Simulation summary

compound, system, method, remark, stable charge state across the a-InGa3Zn2O8 band gap [e]
H interstitial near the amorphous HfO2/amorphous InGa3Zn2O8 interface, "1.1 Å into the amorphous InGa3Zn2O8 from interface 1, bonded to 1 O at charge +1, bonded to 2 Zn at charge -1", TASK, one site in one model; shallow levels aren't counted, 1
H interstitial near the amorphous Al2O3/amorphous InGa3Zn2O8 interface, "3.0 Å into the amorphous InGa3Zn2O8 from interface 2, bonded to 1 O at charge +1, bonded to 1 Ga + 1 In at charge -1", TASK, one site in one model; shallow levels aren't counted; its depth differs with its charge, 1